Calculated properties

Compound & Space group & Case & Functional & Remark & Result \\
\hline
hexagonal InN & - & Mn interstitial & r2SCAN meta-GGA & - & Bader charge of the Mn atom (defect charge +3) 1.26 e; Bader charge of the Mn atom (defect charge +2) 1.13 e \\
alpha-Al$_{2}$O$_{3}$ & R$\bar{3}$c, #167 & missing O atom complexed with a Ca atom occupying an Al lattice site, charge 0, spin 1/2, about C1 symmetry, nucleus: Ca with 5 O at 2.09 to 2.44 Å, part of the defect, 3.03 Å from the atom with the most spin & HSE06 hybrid DFT & - & quadrupole coupling eQVzz/h of ⁴³Ca -4.60 MHz; field-gradient asymmetry η 0.56; net spin on the atom (in its Voronoi cell) 0.185 electrons; net s spin on the atom (in its PAW sphere) 0.036 electrons; net p spin on the atom (in its PAW sphere) 0.012 electrons; net d spin on the atom (in its PAW sphere) 0.044 electrons \\
amorphous oxide with a metal composition of In:Ga:Zn = 1:4:1 & - & Ga atom (bonded to 4 O; 3.79 Å from the defect) at an O vacancy (charge 0; the missing O was bonded to 3 In and 1 Ga; nearest metals Ga at 1.6 Å, In at 1.8 Å, In at 2.6 Å, In at 2.7 Å and Ga at 3.2 Å) & LAK on r²SCAN geometries & such values missed their lab check; a learned potential made the glass & quadrupole coupling C_Q of ⁷¹Ga 15.8 MHz \\
MgZn7Se8 & F-43m & interstitial Li, an ordered alloy, with the pure elements as reservoirs & HSE06 hybrid DFT & a lower state may be missing; not checked against measurements & formation energy with Fermi level in mid gap -1.14 eV; most stable charge with Fermi level in mid gap 1 e; formation energy with Fermi level at valence band top (charge +1) -2.39 eV \\
MoH$_{2}$* + H* → MoH* + H$_{2}$* on Si-terminated Mo$_{5}$Si$_{3}$(110) & - & - & rev-vdW-DF2 & a much lower path may exist & Mo-H distance in the transition state (breaking bond) 2.38 Å; H-H distance in the transition state (forming bond) 0.95 Å; magnitude of the transition state's imaginary frequency (rigid slab) 14 cm-1; net Bader charge on the adsorbate in the transition state -0.08 e; zero-point correction to the forward barrier 0.01 eV \\
ZrB$_{2}$ & P6/mmm, #191 & (10$\bar{1}$0) slab, AlB2-type structure, 16.5 Å slab, with a stepped cut in a cell of 3.17 × 7.10 Å, for the outermost B atom & r2SCAN meta-GGA & r2SCAN probably overstates the clean faces' magnetism & Bader charge -0.76 e; shortest B-B distance 1.666 Å; atomic magnetic moment 0.18 μB \\
ZrSiO$_{4}$ & I4$_{1}$/amd, #141 & P interstitial, with the pure elements as reservoirs & r²SCAN with HSE06 band edges & a lower state may be missing; an unsure finite-size correction; not checked against measurements & formation energy with Fermi level in mid gap 5.33 eV; most stable charge with Fermi level in mid gap 3 e \\
Ga$_{3}$AlP$_{4}$ & P$\bar{4}$3m, #215 & Ta atom occupying a Ga lattice site, an ordered alloy & HSE06 hybrid DFT & - & distance from the Ta atom to its nearest neighbour, P (charge +2) 2.38 Å; displacement of the Ta atom from the lattice site (charge +2) 0.03 Å; distance from the Ta atom to its nearest neighbour, P (charge +1) 2.41 Å; displacement of the Ta atom from the lattice site (charge +1) 0.02 Å; distance from the Ta atom to its nearest neighbour, P (charge 0) 2.43 Å; displacement of the Ta atom from the lattice site (charge 0) 0.01 Å \\
Ga$_{2}$O$_{3}$ in the amorphous phase & - & Ga atom (bonded to 4 O at 1.84 to 1.90 Å), defect-free, quenched sample 6 & r2SCAN meta-GGA & such values missed their lab check; a learned potential made the glass & quadrupole coupling C_Q of ⁷¹Ga -18.5 MHz; field-gradient asymmetry η 0.73 \\
an O vacancy in amorphous In-Ga oxide (In:Ga = 1:5) & - & mean over sites & HISS & a learned potential made the glass; not checked against measurements & lowest single-hop barrier (charge +2, the vacancy moves) 0.84 eV \\
interstitial O in a-InGaZnO$_{4}$ at a reduced density of 5.53 g/cm³ & - & at a site where it rests at charge 0 as a peroxide ion, with O bonded to Zn at 2.00 Å, In at 2.16 Å, and O bonded to Zn at 2.06 Å, Zn at 2.11 Å, In at 2.28 Å & r2SCAN meta-GGA & a learned potential made the glass; not checked against measurements, and a related check on crystals missed; a single hole may be bound too weakly; one site in one model; includes a lasting rearrangement of the glass & effective correlation energy U -0.51 eV \\
carbon interstitial (C_i) in the vicinity of the SiO$_{2}$–4H-SiC(11$\bar{2}$0) interface & - & 0.7 Å into the 4H-SiC from interface 2, bonded to 1 C + 3 Si at charge +2, bonded to 1 C + 3 Si at charge -2 & r2SCAN meta-GGA & one site in one model; one charge is only metastable; not converged with the cell's size; its depth differs with its charge; the same calculation in HSE06 missed its lab check & transition level above valence band of 4H-SiC (+2/+1) -0.05 eV \\
monoclinic ZrO$_{2}$ & P2$_{1}$/c, #14 & Ta atom occupying a Zr lattice site complexed with a Cl atom occupying an O lattice site, charge 0, spin 1, on the O site with 3 Zr at a mean 2.09 Å, about C1 symmetry, nucleus: Cl with 1 Ta at 2.36 Å, 2 Zr at 2.44 to 2.61 Å and 3 O at 2.65 to 2.71 Å, part of the defect, 2.36 Å from the atom with the most spin & PBEsol on HSE06 geometries & - & net spin on the atom (in its Voronoi cell) 0.056 electrons \\
oxygen monovacancy in the near-interface region of HfO$_{2}$/SiO$_{2}$ on (001) Si$_{0.75}$Ge$_{0.25}$ under Si-matched in-plane strain & - & 0.3 Å into the Si0.75Ge0.25 from interface 1, the upper (001) face of Si0.75Ge0.25 against SiO2, total charge 0, reaction: Si-Si + H2 → Si-H + H-Si & r²SCAN+rVV10 & one path at one site in one model; not checked against measurements & energy of the initial state relative to the neutral site alone and H2 in the gas -0.35 eV; energy of the transition state relative to the neutral site alone and H2 in the gas 2.02 eV; energy of the final state relative to the neutral site alone and H2 in the gas 0.48 eV \\
the reaction CH3C(CH)OH* → CH3C(C)OH* + H* on Ir(100) & - & - & rev-vdW-DF2 & - & C-H distance in the transition state (breaking bond) 1.39 Å; magnitude of the transition state's imaginary frequency (rigid slab) 578 cm-1; net Bader charge on the adsorbate in the transition state -0.27 e; zero-point correction to the forward barrier -0.13 eV \\
HF adsorbed on Si-terminated ZrSi$_{2}$(021) (axes c < a < b) & - & - & detailed balance with unit sticking on rev-vdW-DF2 & this method missed its lab check on binding energies & log10 of the desorption rate constant in s⁻¹ (200 °C) 10.3; log10 of the desorption rate constant in s⁻¹ (300 °C) 11.1; log10 of the desorption rate constant in s⁻¹ (400 °C) 11.6 \\
F-adsorbed Ag(100) (θ = 3.0 F/nm², initially adsorbate-free surface) & - & reaction HF(g) → F(surface) + 1/2 H2(g), 1.33 nm² cell & RPBE//r²SCAN+rVV10 & r2SCAN+rVV10 missed its lab check & mean reaction energy (from zero up to this coverage) 0.36 eV \\
C & Fd-3m & Sn on C's site next to a vacancy of C, charge 0, spin 1, about D3d symmetry, nucleus: C with 4 C at 1.54 to 1.55 Å, 2.41 Å from the atom with the most spin, mean of 6 alike & HSE06 hybrid DFT & - & isotropic ¹³C hyperfine coupling a 6.40 MHz; axial ¹³C hyperfine coupling b (A∥ = a + 2b) 1.24 MHz; net spin on the atom (in its Voronoi cell) 0.017 electrons; net s spin on the atom (in its PAW sphere) 0.002 electrons; net p spin on the atom (in its PAW sphere) 0.012 electrons \\
hexagonal La$_{2}$O$_{3}$(0001) hydroxylated to 10.0 OH/nm² & - & reaction O-Ta(NMe2)4* + H2O → O-Ta(NMe2)3(OH)* + HNMe2 (co-reactant's ligand exchange; following O-H* + Ta(NMe2)5 → O-Ta(NMe2)4* + HNMe2; the grafted Ta is bonded to one O of the surface), 1.20 nm² cell & transition-state theory on ωB97M-V//r²SCAN+rVV10 & r2SCAN+rVV10 missed its lab check on barriers; a higher saddle may lie on the way; the barrier may be largely the molecule's release from another site & log10 of the rate of crossing the barrier in s⁻¹ (from the gas at 1 Torr, per free site, 100 °C) 1.8; log10 of the rate of crossing the barrier in s⁻¹ (from the gas at 1 Torr, per free site, 200 °C) 1.9; log10 of the rate of crossing the barrier in s⁻¹ (from the gas at 1 Torr, per free site, 300 °C) 2.0; log10 of the rate of crossing the barrier in s⁻¹ (from the gas at 1 Torr, per free site, 400 °C) 2.0; log10 of the rate constant of crossing the barrier in s⁻¹ (from the adsorbed state, 100 °C) 2.4; log10 of the rate constant of crossing the barrier in s⁻¹ (from the adsorbed state, 200 °C) 4.7 \\
amorphous In-Ga-O with In:Ga = 1:1 & - & O atom (bonded to 2 In and 1 Ga; to 1 In and 2 Ga without the defect; 2.51 Å from the defect) at an O vacancy with one H 3.0 Å away (charge +1; as H on metal; the missing O was bonded to 2 In and 2 Ga; the metals nearest to the vacant site are In at 2.2 Å, Ga at 2.4 Å, Ga at 2.4 Å, In at 2.8 Å and Ga at 3.4 Å) & LAK on r²SCAN geometries & such values missed their lab check; a learned potential made the glass & quadrupole coupling C_Q of ¹⁷O 4.19 MHz \\
(2×1)-reconstructed Ge(100) with one H on every dimer atom after H→Br exchange of 1.6 per nm² & - & reaction H(surface) + HBr(g) → Br(surface) + H2(g), 1.28 nm² cell & RPA@PBEsol//r²SCAN+rVV10 & r2SCAN+rVV10 missed its lab check on metals & mean reaction energy (from zero up to this coverage) -0.88 eV \\
NaCl & Fm$\bar{3}$m, #225 & in tension along [110], other stresses relaxed & r2SCAN meta-GGA & - & transverse strain (perpendicular to the load and to [001], at 1% tensile strain) -0.4 %; transverse strain (perpendicular to the load and to [001], at 2.5% tensile strain) -0.9 %; transverse strain (perpendicular to the load and to [001], at 5% tensile strain) -1.7 %; transverse strain (perpendicular to the load and to [001], at 7.5% tensile strain) -2.5 %; transverse strain (perpendicular to the load and to [001], at 10% tensile strain) -3.2 %; transverse strain (perpendicular to the load and to [001], at 12.5% tensile strain) -3.5 % \\
amorphous Ga-Zn oxide (Ga:Zn = 1:2) & - & Ga atom (bonded to 4 O; 3.53 Å from the defect) at interstitial H (charge -1; as H on metal; nearest metals Zn at 1.6 Å, Zn at 1.7 Å, Ga at 2.7 Å, Zn at 3.0 Å and Ga at 3.5 Å) & HSE06 on r²SCAN geometries & such values missed their lab check; a learned potential made the glass; usually not the lowest form at this charge; includes a lasting rearrangement of the glass & quadrupole coupling C_Q of ⁷¹Ga -11.8 MHz \\
Rh atom inserted into amorphous Y$_{2}$Si$_{2}$O$_{7}$ & - & charge +1, mean over cells & HSE06 on r²SCAN geometries & not checked against measurements; a learned potential made the glass & barrier to migrate 10 Å from its lowest site 2.74 eV \\
Ru & P6$_{3}$/mmc, #194 & vacancy-mediated K diffusion, on Ru's site, paired with a vacancy of Ru & RPBE on r²SCAN geometries & not checked against measurements & migration barrier (in all three dimensions) 2.45 eV; top of the highest hop in which the guest moves (above the lowest guest-vacancy pair) 2.45 eV; solute-vacancy binding energy (positive if they attract) 1.48 eV \\
perovskite BaTiO3 with 2 La for Ba and 2 Ga for Ti in 8 formula units & - & one quasi-random cell, stress-free, space group Cm, pseudocubic axes a ≤ b ≤ c, single domain at 0 K and fixed strain & DFT (PBEsol) & the same calculation in r2SCAN+rVV10 missed its lab check; the cell is polar, so this may be a frozen ferroelectric's response & mean static permittivity 133; static permittivity along a 264; static permittivity along b 67.6; static permittivity along c 67.6 \\
gaseous La(CF3)2 & - & name: bis(trifluoromethyl)lanthanum & G0W0@ωB97X-D3(BJ)//ωB97X-D3(BJ) & not checked against measurements & binding energy of occupied level 1 (counted from the highest, with levels of like energy grouped) 6.1 eV; binding energy of occupied level 2 (counted from the highest, with levels of like energy grouped) 10.6 eV; binding energy of occupied level 3 (counted from the highest, with levels of like energy grouped) 14.5 eV; binding energy of occupied level 4 (counted from the highest, with levels of like energy grouped) 14.9 eV; binding energy of occupied level 5 (counted from the highest, with levels of like energy grouped) 15.4 eV; binding energy of occupied level 6 (counted from the highest, with levels of like energy grouped) 15.8 eV \\
4H-SiC & P63mc & Be on Si's site next to Mg on Si's site, in its lowest form at each charge & HSEsol & the spin is unsure; its two charges lie on unlike sites or axes; not checked against measurements & transition level above valence band (-1/-2) 1.10 eV; pressure coefficient of the transition level's height above the valence band (-1/-2) 1 meV/GPa; pressure coefficient of the transition level's depth below the conduction band (-1/-2) 2 meV/GPa \\
β-Si3N4(0001) with 6.0 OH and 6.0 NH per nm² & - & C atom (in C12H33N4Zr; bonded to 2 H, N and C; C-N 1.45 Å, C-C 1.52 Å; one of 3 alike) of reacted Zr(NEtMe)4 (turned into C12H33N4Zr (with H from the slab, on O)), coverage 0.67 per nm² & PBEsol ΔSCF on r²SCAN+rVV10 geometries & its lab check passed, but had no case like this; the surface is metastable, as it has a lower form; other products may be lower & core-level C 1s binding energy (from the vacuum level of the adsorbate-free surface, calibrated to one measured line) 290.61 eV \\
amorphous In-Ga-O with In:Ga = 1:2 & - & O atom (bonded to 1 In and 2 Ga at 1.88 to 2.11 Å), defect-free, quenched sample 7 & HSE06 on r²SCAN geometries & such values missed their lab check; a learned potential made the glass & quadrupole coupling C_Q of ¹⁷O 5.28 MHz \\
wurtzite GaN & - & missing N atom complexed with a Ge atom occupying a Ga lattice site, charge +1, spin 1/2, about C3v symmetry, nucleus: Ge with 3 N at 1.92 Å, part of the defect and with the most spin & HSE06 hybrid DFT & - & quadrupole coupling eQVzz/h of ⁷³Ge 22.0 MHz; field-gradient asymmetry η 0.00; net spin on the atom (in its Voronoi cell) 0.301 electrons; net s spin on the atom (in its PAW sphere) 0.120 electrons; net p spin on the atom (in its PAW sphere) 0.115 electrons; net d spin on the atom (in its PAW sphere) 0.001 electrons \\
otherwise H-covered Si(001)-2×1 with unrebonded SB steps & - & reaction BH2* + H* → BH* + H2(g) (elimination from an adsorbed fragment; the group's H leaves with the other site's H) at two neighbouring atoms of a step's edge (Si-BH2 and Si-H), 4.73 nm² cell & RPBE//r²SCAN+rVV10 & not checked against measurements; other bonds change too; the path's product lies well above the lowest & reaction energy (to the separated products) 2.21 eV; reaction energy (to the adsorbed products, before desorption) 2.25 eV; desorption energy of the gaseous product -0.04 eV \\